Calculated properties

HSE (32% exact exchange) defect energies with charge neutrality gives 10^19.45 cm⁻³ Si in AlGaN with 30% Al, grown at 1150 °C and Δμ(N) = −1 eV a log₁₀(n/cm⁻³) of 19.33 and a supersaturation of the n-type dopant of 0.460 eV.